CH3 adsorbed on Ni-terminated δ-Ni2Si(100) (axes b < a < c) precovered with 13.4 Si per nm², 1.05 nm² cell by rev-vdW-DF2 (remark: this method missed its lab check on clean surfaces; the surface itself rearranges) -> adsorption energy (negative if bound) -3.00 eV, change in adsorption energy from the clean surface (positive if weaker) -0.82 eV
gas-phase dissociative electron attachment e⁻ + YCl2(NMe2) → YCl2⁻ + NMe2 by PBE0-D3(BJ)//ωB97X-D3(BJ) (remark: not checked against measurements) -> thermochemical threshold energy at 0 K 2.31 eV
fluorinated m-HfO₂(1̄11) with 18.3 F/nm², reaction Hf(acac)3* + F* + Hacac(g) → Hf(acac)4* + HF(g) at a top Hf atom (originally bonded to 6 F; already out on the surface, 6.3 Å from its lattice site), after surface restructuring, in a cell of 1.31 nm² by HSE06-D3(BJ)//r2SCAN+rVV10 (remark: not checked against measurements; a state may be metastable; crowded by its periodic images; the surface has many rebuilt forms, and lower ones may exist; the surface is metastable, as it has a lower form) -> reaction energy of the ligand's uptake 0.71 eV
NbAl₃ (niobium trialuminide) [I4/mmm, no. 139], D0₂₂ lattice compressed along [100] under uniaxial stress, transverse and shear stresses relaxed by r2SCAN (remark: not checked against measurements; approximate; only a few wavevectors were tested) -> true stress at the first instability (by a soft phonon) 23.2 GPa, engineering compressive strain at the first instability 11.2 %
amorphous Ga-Zn-O with Ga:Zn = 2:1, Ga atom (neighbours O at 1.85, 1.88, 1.89, 1.97 and 2.04 Å; nearest metal Zn at 2.85 Å; 3.62 Å from the defect) at an O vacancy (charge +1; the missing O was bonded to 2 Ga and 1 Zn; nearest metals Ga at 1.6 Å, Zn at 1.8 Å, Ga at 3.1 Å, Zn at 3.3 Å and Ga at 3.5 Å) by r2SCAN (remark: a learned potential made the glass; this form is never the stable one in HSE06) -> net s spin on the atom (in its PAW sphere) 0.002 electrons, net p spin on the atom (in its PAW sphere) 0.001 electrons, net d spin on the atom (in its PAW sphere) 0.001 electrons
bare TiN(100), band of the Mo-Cl stretch of Cl bonded to Mo and Ti (mixed with the motion of the slab's own bonds; 2 modes per cell) at the reacting site after the step MoO2Cl2 → MoO2Cl* + Cl*, 1.2 nm² cell by r2SCAN+rVV10 (remark: such values missed their lab check in r2SCAN+rVV10; the product may have lower forms; less sure, as it couples to atoms that were held) -> harmonic wavenumber (intensity-weighted mean) 350 cm-1
V_O near the SiO₂/Si(001) interface, model 3, 5.7 Å into the amorphous SiO2 from interface 1, total charge 0, reaction: Si-Si + NH3 → Si-NH2 + H-Si by RPBE + transition-state theory with a kT/h prefactor (remark: one path at one site in one model; an end point may not be fully relaxed; may include a change elsewhere in the stack; more than one step, with one saddle converged; the path dips below its start; not checked against measurements) -> log10 of the zero-point-corrected forward rate per second (at 125 °C) -8.0, log10 of the zero-point-corrected forward rate per second (at 400 °C) 0.8
gas-phase reaction of the precursor Rh(hfac)(CO)₂ with the co-reactant Si₂H₆, giving Rh(SiH₃)₂(hfac)(CO)₂ by oxidative addition, hfac: hexafluoroacetylacetonate by PBE0-D3(BJ)//ωB97X-D3(BJ) (remark: the same calculation in ωB97M-V missed its lab check on activation energies) -> activation enthalpy at 298 K (from separated reactants, singlet path) 65.2 kJ/mol
CH₃C(CH₃)N* on Al/Cu-terminated θ-CuAl₂(101) by rev-vdW-DF2 -> net Bader charge on the adsorbate -0.73 e, work function change on adsorption (one adsorbate per 1.41 nm²) -0.62 eV, highest harmonic wavenumber of the adsorbate 3034 cm-1
rutile tin(IV) oxide [P4₂/mnm, no. 136], Si(Sn), charge 0, D2h symmetry, local vibrational mode: the highest of 3, mostly of atoms other than the defect's Si, in a phonon gap by r2SCAN -> share of the mode's kinetic energy (on an O 1.88 Å from the defect's Si, the higher in share of 2 such) 0.18, share of the mode's kinetic energy (on an O 1.88 Å from the defect's Si, the lower in share of 2 such) 0.18, share of the mode's kinetic energy (on an O 1.85 Å from the defect's Si, the highest in share of 4 such) 0.09, share of the mode's kinetic energy (on an O 1.85 Å from the defect's Si, the 2nd highest in share of 4 such) 0.09, share of the mode's kinetic energy (on an O 1.85 Å from the defect's Si, the 3rd highest in share of 4 such) 0.07, share of the mode's kinetic energy (on an O 1.85 Å from the defect's Si, the 4th highest in share of 4 such) 0.07
hydroxylated m-HfO₂(1̄11) with 2.3 terminal and 2.3 bridging OH groups per nm², band of the skeletal bend at Mo bonded to five F and two O (mixed with the skeletal bend at Hf bonded to F and six O; the lower in wavenumber of 2 such; one mode per cell) at the reacting site after the step O-H* + MoF6 → O-MoF5* + HF, 1.3 nm² supercell by r2SCAN+rVV10 (remark: not checked against measurements; other bonds also changed, which the equation doesn't show; the product may have lower forms; less sure, as it couples to atoms that were held) -> infrared intensity (per cell, field normal to the surface) 0.6 km/mol
the gas-phase dissociative ionization e⁻ + Ni(CO)2(NCMe) → Ni(CO)2 + MeCN⁺ + 2 e⁻, NCMe: acetonitrile by ωB97M-V//ωB97X-D3(BJ) (remark: not checked against measurements; unsure, as CCSD(T) disagrees) -> thermochemical threshold energy at 0 K 12.82 eV
one excess Ag atom in methyl-terminated silicate glass (SiCOH) having 2 methyl groups per 3 Si atoms, net charge +1, Fermi energy at midgap, cell average over ground-state sites by r2SCAN+rVV10 on r2SCAN geometries (remark: not checked against measurements; the glass is a bond-switching model) -> solution energy (against bulk Ag) 1.94 eV, solution energy (against a free Ag atom) -1.23 eV
a 2-atom Sb cluster on α-cristobalite SiO2(101) with 2.4 OSiMe3 and 2.4 OH per nm², lowest heaped or upright form by r2SCAN+rVV10 (remark: may include a change of the surface itself; an atom lies within the surface) -> shortest Sb-Sb distance within the cluster 2.48 Å, shortest distance to a surface H atom 3.09 Å, net Bader charge on the cluster 0.08 e, net Hirshfeld spin moment on the cluster 0.0 μB, adhesion energy against the free cluster frozen in this shape (positive if bound) 0.34 eV
amorphous Ga-Zn-O with Ga:Zn = 1:5, Zn atom (bonded to 4 O; 3.60 Å from the defect) at an O vacancy holding one H (charge +1; as H on metal; the missing O was bonded to 1 Ga and 2 Zn; nearest metals Ga at 1.8 Å, Zn at 1.9 Å, Zn at 2.4 Å, Zn at 3.3 Å and Zn at 3.6 Å) by HSE06 on r2SCAN geometries (remark: such values missed their lab check; a learned potential made the glass) -> quadrupole coupling C_Q of ⁶⁷Zn 17.3 MHz
amorphous In-Ga-O with In:Ga = 3:1, O atom (neighbours Ga at 1.90 Å (which has 6 O), In at 2.11 Å (5 O), In at 2.18 Å (6 O)), pristine, quenched model 7, 1 eV broadening, energies calibrated against the measured ZnO peak by r2SCAN with a full core hole (remark: not checked against measurements; a learned potential made the glass) -> peak cross-section of the O K-edge absorption (1st of 3 peaks) 0.83 Mb, peak cross-section of the O K-edge absorption (2nd of 3 peaks) 0.80 Mb, peak cross-section of the O K-edge absorption (3rd of 3 peaks) 0.70 Mb